Simulation summary

At the r2SCAN-D4/SMD//B3LYP-D4 level, the aqueous cleavage of the Si-N bond of Si(CH3)(NH2)2-NHSiH3 (a cluster model of SiCN) by F⁻ with NH4⁺ (3 further explicit waters, etchant at 1 mol/L, its parts already together, associative path) (remark: this method missed its lab check) shows a Gibbs energy of the fourth transition state relative to the separated reactants (Si-N breaks, 25 °C) of 28.8 kJ/mol and a Gibbs energy of the product complex relative to the separated reactants (25 °C) of -35.6 kJ/mol.
At the ωB97M-V/SMD//B3LYP-D4 level, the H3PO4-facilitated splitting of the Si–N linkage of SiF3-NHSiF3 (a molecular model of silicon nitride) by water in aqueous media (3 further explicit waters, etchant at 1 mol/L, associative path) (remark: this method missed its lab check; in ωB97M-V/SMD it lies below a neighboring minimum, so is no barrier from that side) shows a Gibbs energy of the fourth transition state relative to the separated reactants (H transfer, 25 °C) of -19.9 kJ/mol.
According to PBE0-D3(BJ)/SMD//B3LYP-D4, the wet-etch reaction in which aqueous F⁻ breaks the Si-Si bond of silicon modeled as a SiF3-SiH(SiH3)2 cluster (3 further explicit waters, etchant at 1 mol/L, associative path) (remark: this method missed its lab check; in ωB97M-V/SMD it lies below a neighboring minimum, so is no barrier from that side) has a Gibbs energy of the fourth transition state relative to the separated reactants (2 H transfers, 25 °C) of 6.8 kJ/mol.
According to ωB97M-V/SMD//B3LYP-D4, the aqueous cleavage of the Si-N bond of SiF3-N(SiH3)2 (a cluster model of silicon nitride) by F⁻ (4 further explicit waters, etchant at 1 mol/L, associative path) (remark: this method missed its lab check) has a Gibbs energy of the fourth transition state relative to the separated reactants (Si-N breaks, 25 °C) of -38.9 kJ/mol and a Gibbs energy of the product complex relative to the separated reactants (25 °C) of -59.7 kJ/mol.